Calculated properties

compound & functional & remark & activation enthalpy at 298 K (one step, from separated reactants) [kJ/mol] \\
\hline
the gas-phase reaction CoCp2 + NH3 → CoCp(NH2) + CpH & r²SCAN-D4//PBE0-D3(BJ) & not checked against measurements; the saddle lies below the separated products; a ground state's spin is unsure; the products need a change of spin; the barrier from the reactants' complex may be much higher & 114.4 \\
gas-phase reaction Si(NEtMe)4 + H2O → Si(NEtMe)3(OH) + HNEtMe & ωB97M(2)//PBE0-D3(BJ) & not checked against measurements; the barrier from the reactants' complex may be much higher & 106.3 \\